* [Hg(C3H2O4)2(H2O)2]²⁻ dissolved in water, trigonal bipyramidal, singlet, ligand bound by 3 carboxyl O; ligand, in any protonation state: malonate: B3LYP-D4/C-PCM with 12 explicit outer waters mean bond length from Hg to the ligand's carboxyl O 2.272 Å, mean bond length from Hg to water 2.531 Å, number of hydrogen bonds donated to the outer waters 3, number of hydrogen bonds accepted from the outer waters 10